Computed values

Q: What does GGA-PBEsol give for IrPdSi2 (010) (space group Pmn2_1) (10.8 Å thick layer)?
A: The avg. NN distance r_NN is 2.397 angstrom, the slab thickness d between the centres of the outermost atoms is 9.773 angstrom and the minimum distance between any two atoms is 2.329 angstrom.

Q: What does r2SCAN+D3(BJ) give for a sheet of alpha-HgI2 (space group P42/nmc) (2 layers)?
A: The avg. NN distance r_NN is 2.828 angstrom and the mean layer spacing is 6.362 angstrom.

Task: estimate the GGA-PBEsol result for the (111) surface of L12 MnPt3 (space group Pm-3m) (8.9 Å film).
Answer: avg. NN distance r_NN 2.697 angstrom, slab thickness d between the centres of the outermost atoms 6.759 angstrom and minimum distance between any two atoms 2.674 angstrom

Task: estimate the GGA-PBEsol result for Li2Pt3B (001) (space group P4_332) (6.8 Å thick layer).
Answer: avg. NN distance r_NN 2.243 angstrom, slab thickness d between the centres of the outermost atoms 6.018 angstrom and minimum distance between any two atoms 2.033 angstrom

Q: What does PBE+D3(BJ) give for a sheet of 3R-WS2 (space group R3m) (5 layers)?
A: The avg. NN distance r_NN is 2.408 angstrom, the height difference Δz between the highest and lowest atoms is 27.37 angstrom and the mean layer spacing is 6.055 angstrom.

Q: What does GGA-PBEsol give for the (010) surface of Ta2O5 (space group Cmmm) (13.0 Å film)?
A: The avg. NN distance r_NN is 1.930 angstrom, the slab thickness d between the centres of the outermost atoms is 11.01 angstrom and the minimum distance between any two atoms is 1.881 angstrom.

Task: estimate the PBE+D3(BJ) result for a 2D sheet of ordered SnS1.25Se0.75 (space group Cm) (1L).
Answer: avg. NN distance r_NN 2.616 angstrom, height difference Δz between the highest and lowest atoms 3.325 angstrom, lattice constant a 3.728 angstrom and b 12.88 angstrom

Q: What does DFT-LDA give for RbLiO (11-20) (space group P6_3/mmc) (5.1 Å thick layer)?
A: The avg. NN distance r_NN is 2.088 angstrom, the slab thickness d between the centres of the outermost atoms is 4.258 angstrom and the minimum distance between any two atoms is 1.732 angstrom.

Task: estimate the r2SCAN meta-GGA result for ordered In0.5Al0.5As0.5P0.5 (11-20) (space group P3m1) (6.2 Å thick layer).
Answer: avg. NN distance r_NN 2.407 angstrom, slab thickness d between the centres of the outermost atoms 4.526 angstrom and minimum distance between any two atoms 2.302 angstrom

Task: estimate the GGA-PBEsol result for ordered PbTe0.5S0.5 (110) (space group P4/mmm) (12.6 Å thick layer).
Answer: avg. NN distance r_NN 2.882 angstrom, slab thickness d between the centres of the outermost atoms 9.979 angstrom and minimum distance between any two atoms 2.684 angstrom

Q: What does DFT-LDA give for the (010) surface of CoNiAlAs (space group Pmc21) (11.4 Å film)?
A: The avg. NN distance r_NN is 2.289 angstrom, the slab thickness d between the centres of the outermost atoms is 10.18 angstrom and the minimum distance between any two atoms is 2.229 angstrom.

Task: estimate the r2SCAN+D3(BJ) result for a sheet of SiSSe (space group P3m1) (2 layers).
Answer: avg. NN distance r_NN 2.368 angstrom, height difference Δz between the highest and lowest atoms 8.757 angstrom and mean layer spacing 6.025 angstrom

Q: What does GGA-PBEsol give for the (001) surface of ZnSnO3 (space group C2/m) (17.7 Å film)?
A: The avg. NN distance r_NN is 1.953 angstrom, the slab thickness d between the centres of the outermost atoms is 16.46 angstrom and the minimum distance between any two atoms is 1.872 angstrom.

Task: estimate the GGA-PBE result for titanium carbide (0001) (space group P6_3/mmc) (8.6 Å thick layer).
Answer: avg. NN distance r_NN 2.077 angstrom, slab thickness d between the centres of the outermost atoms 6.353 angstrom and minimum distance between any two atoms 2.067 angstrom

Task: estimate the GGA-PBE result for the (001) surface of IrCoSi2 (space group P21) (9.2 Å film).
Answer: avg. NN distance r_NN 2.357 angstrom, slab thickness d between the centres of the outermost atoms 7.556 angstrom and minimum distance between any two atoms 2.300 angstrom

Task: estimate the GGA-PBE result for platinum diantimonide (10-10) (space group P-3m1) (10.4 Å thick layer).
Answer: avg. NN distance r_NN 2.652 angstrom, slab thickness d between the centres of the outermost atoms 8.752 angstrom and minimum distance between any two atoms 2.636 angstrom